DFT results

1. initially bare 4H-SiC(11-20) after adsorption of 29.8 H per nm², cell area 1.07 nm²: HSE06//r2SCAN+rVV10 (remark: a rebuilt layer, which a real surface needn't reach; r2SCAN+rVV10 missed its lab check on level shifts) modification-induced vacuum level shift, measured against the potential deep inside the slab -0.59 eV
2. GaN(10-10) with one F on each top Ga and one H on each top N, after 6.1 N per nm² are each replaced by 3 F, cell area 0.99 nm²: HSE06//r2SCAN+rVV10 modification-induced vacuum level shift, measured against the potential deep inside the slab 0.35 eV
3. fluorinated TiO₂(anatase)(001), 4.7 nm⁻² terminal F, loaded with 1.6 nm⁻² HF, cell area 1.28 nm²: RPBE//r2SCAN+rVV10 (remark: a rebuilt layer, which a real surface needn't reach) modification-induced vacuum level shift, measured against the potential deep inside the slab -0.50 eV
4. clean rutile GeO₂(110) surface after O → 2 F exchange at 2.8 O sites per nm², cell area 1.07 nm²: RPBE//r2SCAN+rVV10 (remark: sensitive to the slab's thickness) modification-induced vacuum level shift, measured against the potential deep inside the slab 0.73 eV
5. tetragonal SrTiO₃(001) with SrO termination, initially bare, after uptake of 5.0 HCl/nm², cell area 1.21 nm²: r2SCAN+rVV10 (remark: a rebuilt layer, which a real surface needn't reach) modification-induced vacuum level shift, measured against the potential deep inside the slab 2.61 eV
6. Si(111), with one OH on each top Si atom, after replacing 0.9 OH per nm² by F, 1.15 nm² cell: r2SCAN+rVV10 (remark: this method missed its lab check on level shifts) modification-induced vacuum level shift, measured against the potential deep inside the slab 0.21 eV
7. diamond(100)-(2×1), with one H on each dimer atom, after replacing 15.8 H per nm² by Br, cell area 1.01 nm²: RPBE//r2SCAN+rVV10 (remark: a rebuilt layer, which a real surface needn't reach; r2SCAN+rVV10 missed its lab check on level shifts) modification-induced vacuum level shift, measured against the potential deep inside the slab 2.02 eV
8. Cl-terminated Ge(100)-(2×1) (one Cl on each dimer atom) after adsorption of 6.3 O per nm², cell area 1.28 nm²: rev-vdW-DF2//r2SCAN+rVV10 (remark: a rebuilt layer, which a real surface needn't reach; r2SCAN+rVV10 missed its lab check on level shifts) modification-induced vacuum level shift, measured against the potential deep inside the slab 0.00 eV